Compound & Symmetry & Functional & Volume [Å³ per atom] \\
\hline
BeBa$_{2}$As$_{2}$ & Pnnm, no. 58 & r2SCAN+rVV10 & 32 \\